crystal, space group, case, theory, remark, result
AuInTe₂, -, "neutral Au vacancy in a sheet, 32-atom simulation cell", PBEsol, -, ionization potential 4.96 eV
L10 VIr(101) slab, No. 123, 17.4 Å thick, r²SCAN+D3(BJ)-ATM, -, work function 4.55 eV
ScRuPtSn, No. 119, "substitutional Ge impurity at the Sn site, substitution level 1/8", r2SCAN, -, substitution energy 0.27 eV
GeSi₃C₃Sn, No. 38, "substitutional As impurity at the C site (4-fold site), substitution level 1/12", r²SCAN+D3(BJ)-ATM, -, density of states within about 0.4 eV of the Fermi level 0.105 states/eV per atom
Sc₂RuAgC, No. 123, "substitutional B impurity at the C site, substitution level 1/6", HSE06, -, substitution energy 0.93 eV
Li₃PSSe₃, No. 8, -, r2SCAN, doubtful, mean electron mass 1.10 electron masses
orthorhombic perovskite YGaO₃(100) slab, -, 8.3 Å thick, HSE06, -, ionization potential 7.14 eV
BaPdInSn₂(100) slab, No. 107, 4.8 Å thick, r2SCAN, doubtful, density of states within about 0.2 eV of the Fermi level 0.458 states/eV per atom
Cu₅Al₂, No. 166, -, EAM (force field), -, lowest optical phonon at the zone centre (negative if imaginary) 55.00 cm⁻¹
ordered MoSe₀.₅Te₁.₅, No. 8, "nanosheet, 1-layer-thick film", LDA, -, computed smallest direct gap 1.143 eV
Ba₂CrNbO₆, No. 225, -, rSCAN, not the ground state, largest spin moment on one atom 2.778 μB
TiW, R3, "neutral H interstitial, 32-atom cell", r2SCAN, "doubtful: the average over energy may be far from the value at the Fermi level itself, and can even change the other way", density of states within about 0.4 eV of the Fermi level 0.892 states/eV per atom
ScZnIn, No. 186, -, MACE-MPA-0 (machine-learned potential), -, elastic constant C44 54.68 GPa; Poisson's ratio (Hill average) 0.231; longitudinal speed of sound in a polycrystal 4.698 km/s; transverse speed of sound in a polycrystal 2.779 km/s; elastic Debye temperature 335.4 K
V₂CoRu, No. 123, -, r2SCAN, -, volume 12.8 Å³ per atom
TiVC, I41md, "(110) surface, 8.5 Å film", HSE06, -, computed band gap 0.00 eV
Pb₂Ge₅Se₅Te₂, No. 44, -, r2SCAN, -, volume 26.9 Å³ per atom
Fr₂NaAsBr₆(110) slab, No. 225, 15.6 Å thick, HSE12, -, computed band gap 3.67 eV
La₄Al₃O₁₀, No. 139, -, PBEsol, -, bulk modulus 193 GPa
Rh2CuAl8, C2/m, "Si substituting for Al (13-fold site), 1 in 24", HISS, -, density of states within about 0.4 eV of the Fermi level 0.204 states/eV per atom
Ca₃N₂(112̄0) slab, No. 164, 11.5 Å thick, MVS, -, electron affinity 1.55 eV
MgAu₆Ge, No. 123, "substitutional Sn impurity at the Ge site, substitution level 1/4", r²SCAN+SOC, -, density of states within about 0.4 eV of the Fermi level 0.351 states/eV per atom
VMo₄(100) slab, No. 12, 18.9 Å thick, HSE06, -, computed band gap 0.00 eV
Co₄PdSe₈, No. 119, -, LDA, -, density of states within about 0.4 eV of the Fermi level 0.660 states/eV per atom
La₂Te₅, No. 63, -, optB88-vdW, -, density of states within about 0.4 eV of the Fermi level 0.243 states/eV per atom
In₂Te₅, No. 12, "nanosheet, number of layers: 4", mTASK, -, ionization potential 4.98 eV
Co2Ni5Pt3Cu6, P1, -, HSE06, -, net moment 0.63 μB per atom
Zr4Co7Ge6, Im-3m, "Cd substituting for Zr, 1 in 8", HSE06, -, substitution energy 2.32 eV
ordered HfS₁.₂Te₀.₈, No. 156, -, r²SCAN+D3(BJ), -, lattice constant a 3.749 Å; lattice constant c 31.37 Å
ZnBr₂(110) slab, No. 122, 10.2 Å thick, r2SCAN, -, electron affinity 3.68 eV
Hf2TiN2, C2/m, -, r2SCAN, -, energy of formation -1.62 eV per atom
SrNiTeO₆(112̄0) slab, No. 149, 5.0 Å thick, LDA+U+SOC, -, net moment 0.22 μB per atom
SrCaNi₄Sn₂, No. 187, -, vdW-DF-cx, -, density of states within about 0.4 eV of the Fermi level 0.677 states/eV per atom